Computed values

At the DFT-PBEsol level, Co2PtAl (Pmmm) shows a formation energy of -0.3 eV/atom. At the DFT-PBEsol level, AgTiS2 (C2/m) shows a formation energy of -1.0 eV/atom. According to PET-OMAD-S (machine-learned potential), Pb4SnS5 (Immm) has a formation energy of -0.5 eV/atom. According to DFT-PBE, Sc4InN5 (C2/m) (remark: doubtful: it includes the strain energy of another functional's geometry) has a formation energy of -1.4 eV/atom. At the PBE+D3(BJ) level, Cu2PI (P-6m2) shows a formation energy of 0.3 eV/atom. According to DFT-r2SCAN, RuCuAl (F-43m) has a formation energy of 0.2 eV/atom. At the DFT-r2SCAN level, HfTi3O8 (Pmmm) shows a formation energy of -3.5 eV/atom. At the DFT-PBEsol level, Ta2Nb3C5 (P-6m2) shows a formation energy of -0.2 eV/atom. At the DFT-PBEsol level, MgZn5O6 (Cm) shows a formation energy of -1.7 eV/atom. At the MACE-MPA-0 (machine-learned potential) level, cubic perovskite BaNbO3 (Pm-3m) shows a formation energy of -2.9 eV/atom. At the DFT-r2SCAN level, Y3Ag4 (R-3) shows a formation energy of -0.3 eV/atom. At the DFT-PBE level, TiW5N6 (P-31m) shows a formation energy of -0.4 eV/atom. At the DFT-PBE level, RuCoSi3 (P-4c2) shows a formation energy of -0.4 eV/atom. At the MACE-MPA-0 (machine-learned potential) level, MgAlGaO4 (Imma) shows a formation energy of -2.7 eV/atom. According to DFT-r2SCAN, Cr2Te3 (R-3) (remark: doubtful: it includes the strain energy of another functional's geometry) has a formation energy of -0.5 eV/atom. According to PET-OMat-S (machine-learned potential), Y4Sc3GaN8 (P2/m) has a formation energy of -1.6 eV/atom.